First-principles data

Within DFT (r2SCAN), a La6Sn3O2(101) slab (space group I4/mmm) (9.5 Å film) is found to have a near-Fermi-level density of states (DOS, window half-width ≈ 0.2 eV) of 0.794 states/eV per atom.
The point defect Be_C in monoclinic silver(I) carbonate (1 in 6) was studied in DFT (r2SCAN) (remark: doubtful), where its energy of substitution equals -0.09 eV.
Within DFT (r2SCAN), Sb substituting for Pb (site 4 of 5) in Pb5SnSSe5 (space group P1) (1 in 15) is found to have a lattice parameter along the a axis of 4.312 Å, a b of 8.710 Å, a c of 9.696 Å, an avg. dopant–NN distance (6 neighbors) of 3.001 Å and a per-atom volume change ΔV/V_0 of -0.632 %.
Within DFT-PBEsol, a neutral Al-on-In antisite (site 2 of 3) in In3Ga4AlSb8 (space group Cm) (48-atom cell) is found to have a calculated highest occupied to lowest unoccupied eigenvalue gap of 0.000 eV.
Within DFT-PBEsol, a Zr2NiP2(11-20) slab (space group P63/mmc) (7.5 Å film) is found to have a near-Fermi-level density of states (DOS, window half-width ≈ 0.2 eV) of 0.641 states/eV per atom.
NaLi2Nb3Rh3In3 (space group Imm2) was studied in DFT-PBEsol, where its incompressibility equals 145 GPa.
The point defect Mn_Cu in Ti2Pt2NiCuAl2 (space group P-4m2) (1 in 4) was studied in DFT-PBEsol, where its energy of substitution equals -0.15 eV.
Within DFT-PBEsol, the point defect Y_Sb in A7 elemental antimony (1.85% Y) is found to have a near-Fermi-level density of states (DOS, window half-width ≈ 0.4 eV) of 0.249 states/eV per atom.
Within r²SCAN+SOC, the point defect Zn_Mg in BaCaMg (space group I4mm) (1 in 9) (remark: doubtful: it includes the strain energy of another functional's geometry) is found to have an energy of substitution of -0.21 eV.
Within DFT (r2SCAN), Ti5MnRh4 (space group P4/mmm) is found to have a lattice parameter along the a axis of 2.985 Å, a c of 16.13 Å, a crystal density of 8.156 g cm⁻³, an average distance from each atom to its closest neighbor of 2.624 Å and a minimum atomic pair distance r_min of 2.547 Å.
Within PET-OMAD-S (machine-learned potential), ordered Mg0.25Hg0.75Se0.25Te0.75 (space group R3m) is found to have a lowest zone-center optical phonon frequency (negative if imaginary) of 14.37 1/cm.
Within r²SCAN+SOC, a ZrTi6Ge4(0001) slab (space group R-3m) (21.1 Å film) is found to have a near-Fermi-level density of states (DOS, window half-width ≈ 0.2 eV) of 0.991 states/eV per atom.
KTlAu2I4 (space group I222) was studied in hybrid DFT (HSE06), where its cell volume per atom equals 42.0 Å³ per atom.
a scandium dioxide(010) slab (space group C2/m) (8.4 Å film) was studied in r²SCAN+D3(BJ), where its ionization potential (IP) equals 4.78 eV.
Zr3Pt3AlGa2 (space group Amm2) was studied in hybrid DFT (HSE06) (remark: doubtful: it includes the strain energy of another functional's geometry), where its ΔH_f equals -1.18 eV per atom.
Within r²SCAN+rVV10, Co substituting for Zn (site 2 of 2) in 4H-ZnS (space group P63mc) (1 in 16) is found to have a net magnetic moment of the simulation cell (spin only) of 3 μ_B and a maximum local spin moment of 2.417 μ_B.
The point defect Vac_Se^× (site 2 of 2) in Ag2NiCr2Se6 (space group C2/m) (33-atom cell, from the pure elements) was studied in optB88-vdW (remark: doubtful: it includes the strain energy of another functional's geometry), where its ΔE_f equals 1.58 eV.
thallium aluminum molybdate (space group P-3m1) was studied in DFT-PBEsol, where its calculated energy band gap equals 3.95 eV.
Sb substituting for Al in delafossite AgAlO2 (space group R-3m) (1 in 16) was studied in DFT (r2SCAN), where its energy of substitution equals 7.38 eV.
a CoNi2Al2(0001) slab (space group R-3m) (9.7 Å film) was studied in hybrid DFT (HSE06), where its calculated energy band gap equals 0.00 eV.
Within r²SCAN+SOC, the point defect Cd_Ca in CaFePN (space group P4/nmm) (1 in 8) is found to have a near-Fermi-level density of states (DOS, window half-width ≈ 0.4 eV) of 0.344 states/eV per atom.
Y4Au3Al (space group Pmm2) was studied in hybrid DFT (HSE06), where its near-Fermi-level density of states (DOS, window half-width ≈ 0.4 eV) equals 0.663 states/eV per atom.
The point defect Al_Co (site 2 of 4) in Co3Cu (space group P-6m2) (16.7% Al) was studied in optB86b-vdW, where its near-Fermi-level density of states (DOS, window half-width ≈ 0.4 eV) equals 1.044 states/eV per atom and its maximum local spin moment equals 1.527 μ_B.
A neutral S vacancy (site 2 of 3) in NaAlP2S6 (space group Fdd2) (40-atom cell, from the pure elements) was studied in TM (remark: doubtful: it includes the strain energy of another functional's geometry), where its ΔE_f equals 1.67 eV.